Calculated properties

1. Ag1 Cu1 Sn1(100) surface [I4/mmm], 8.2 Å thick film: LDA (remark: doubtful: it includes the strain energy of another functional's geometry) surface energy 1.27 J/m2
2. B2 Nb1 Ti1 [Amm2], neutral boron monovacancy (V_B) (site 2 of 2), 28 atoms per supercell, pure elements as reference: rev-vdW-DF2 (remark: doubtful: it includes the strain energy of another functional's geometry) defect formation energy 3.30 eV
3. Al1 Ga2 In2 P5 [R3m]: PET-OMat-S (machine-learned potential) volume 23.0 Å³/atom
4. ZrNiAl-type YPdAl(10-10) surface, 12.4 Å thick film: PBE work function 3.04 eV